compound	symmetry	system	functional	remark	result
2-atom Pt cluster on TiN(111) terminated by a complete NH layer at the positions of the next N layer	-	lowest-energy isomer identified, without surface reaction	DFT-PBEsol	the same calculation in r2SCAN+rVV10 missed its lab check; rests on an intact structure that is metastable against reacting with the surface; the program warned about an electronic state; an idealized termination	cluster binding energy per atom with respect to atoms in vacuum (> 0 if bound) 3.31 eV
MoSi2	I4/mmm	free-standing 0.23 nm thick (110) film, 1 atomic layer	DFT-r2SCAN	this method missed its lab check on elements' work functions; magnetic here, unlike the bulk, perhaps spuriously	work function Φ 4.69 eV
an isolated pair of neutral Si and Sn atoms	-	lowest electronic state found	scalar-relativistic r2SCAN	-	E(HOMO) at a distance of 0.25 Å -5.83 eV; E(HOMO) at a distance of 0.3 Å -7.10 eV; E(HOMO) at a distance of 0.35 Å -4.08 eV; E(HOMO) at a distance of 0.4 Å -1.12 eV; E(HOMO) at a distance of 0.5 Å -2.03 eV; E(HOMO) at a distance of 0.6 Å -2.53 eV
a-InGaZnO4 (low density, 4.75 g/cc)	-	O atom (bonded to 1 In, 1 Ga and 1 Zn; 3.06 Å from the defect) at an O vacancy holding one H (charge +1; as H on metal; the missing O was bonded to 2 In and 1 Zn; nearest metals In at 2.1 Å, Zn at 2.5 Å, In at 2.6 Å, Zn at 2.9 Å and Zn at 3.7 Å)	DFT-r2SCAN	not checked against measurements; a learned potential made the glass; without the cell's charged background, about 0.2 eV higher per unit of positive charge; with the core hole its sign may differ	O 1s BE shift (initial state only) vs. mean O BE of the defect-free film 0.42 eV; initial-state O 1s core-level shift (CLS) from the same atom's binding energy in the pristine structure 0.03 eV
clean (110) surface of tungsten	-	Cl atom (in Cl4Mo; bonded to Mo, and to W of the surface; one of 2 alike) of the adsorbed product of the step MoCl5 → MoCl4* + Cl*, adsorbed at an areal density of 0.88/nm²	r2SCAN on r2SCAN+rVV10 geometries	the product may have lower forms	Q_Bader of Cl (ground state) -0.62 e; Cl Bader charge (core-hole state, incl. hole charge) -0.07 e; increase in the adsorbate's Bader electron population with the core hole (an overestimate of the charge transfer) 0.70; spread of the Cl 2p3/2 initial-state shifts across like atoms (highest minus lowest) 0.06 eV
TiP	P63/mmc	-	rev-vdW-DF2	not checked against measurements	ΔH_f(298 K) from Ti(s) and P(s, black), harmonic approximation -1.249 eV atom⁻¹
gas-phase dissociative electron attachment e⁻ + Ti(NMe2)(OH) → Ti(NMe2) + OH⁻	-	-	B2GP-PLYP-D3(BJ)//ωB97X-D3(BJ)	not checked against measurements; a ground state's spin is unsure	reaction threshold energy from thermochemistry at 0 K 3.57 eV
Al	Fm-3m	substitutional-interstitial Cu-H pair (Cu on the Al site), 108-site cell, 1.80 Å separation, no common host neighbours, H with 3 Al neighbours	RPBE on rescaled r2SCAN geometries	not checked against measurements; takes r2SCAN's k-mesh correction, which is too large for this functional	binding energy of the complex (positive if association is favoured) 0.039 eV